Simulation summary

double perovskite TaAlSr$_{2}$O$_{6}$ (space group Fm-3m) by r²SCAN => electronic permittivity by r2SCAN 4.02
Y(OH)F$_{2}$·H$_{2}$O (space group Pnma) by r²SCAN => electronic permittivity by r2SCAN 2.59
VLiRb$_{2}$O$_{4}$ (space group Cmc2$_{1}$) by r²SCAN => electronic permittivity by r2SCAN 2.77
KSiBO$_{4}$ (space group P31c) by r²SCAN => electronic permittivity by r2SCAN 2.55